Simulation summary

Li₅PSe₄Cl₂ [Amm2]
functional: HSE06
computed band gap: 2.41 eV

Ca2Rh3Ge [R-3m]
functional: r2SCAN
V/N: 17.6 A^3/atom

La₃Nb₈O₂₄ [C2/m]
functional: r2SCAN
current spin polarisation (positive for majority spin): 0.00 %
lowest intraband plasma frequency over all polarization directions: 0.10 eV
ħω_p (largest principal component): 2.41 eV
resistivity–MFP product: 68.4 10⁻¹⁶ Ω m²
minimum ρλ over the transport axes: 43.6 10⁻¹⁶ Ω m²
rms electron velocity at the Fermi level: 4.95 10⁵ m/s

Sc₄PtGa₃(001) slab [Pmm2]
functional: r2SCAN
surface formation energy: 1.08 J/m²

chalcopyrite ZnSiAs₂
functional: Boltzmann equation in r²SCAN
ratio of coherence conductivity κc to total lattice thermal conductivity κL at 300 K (BTE with the r2SCAN functional): 0.72 %
κph anisotropy ratio (max/min, 300 K, r2SCAN-BTE): 1.08
r2SCAN BTE phonon thermal conductivity κph in the direction of poorest heat conduction at 300 K: 20.90 W m⁻¹ K⁻¹
mean relative phonon linewidth at 300 K (r2SCAN): 0.5 %
directionally averaged lattice thermal conductivity κL at 300 K from the r2SCAN phonon BTE: 22.01 W m⁻¹ K⁻¹
measured: thermal conductivity = 14 W/(m K) (298 K)

Ga₄GeBi₂Se [I4̄2m]
functional: r²SCAN+rVV10
magnetization M: 0.00 Bohr magnetons per atom

HfTi₂N₄ [Cmcm]
functional: Meep, on r²SCAN
WGP extinction ratio at 193 nm: 30.4 dB
transmission of the wire grid at 193 nm: 26 %

TaO(AsO4) [Pnma]
functional: DD-r²SCANH with spin-orbit coupling
bandgap difference (lowest direct − fundamental, DD-r2SCANH): 0.00 eV

Zn₂AlO₂N [Cmc2₁]
functional: r2SCAN
r2SCAN electronic dielectric constant: 4.14

Ag₂HgGeSe₃S [Cm]
functional: r²SCAN+rVV10
mass per unit volume: 6.30 g/cm³
ΔE vs. competing phases: 24 meV/atom
E_coh: 3.02 eV/atom

Dy₂GeO₅(110) slab [C2/c]
functional: r²SCAN+rVV10
remark: perhaps lowered by a distortion
surface formation energy: 1.31 J/m²

HfTiAl [P-3m1]
functional: r2SCAN
formation enthalpy: -0.29 eV/atom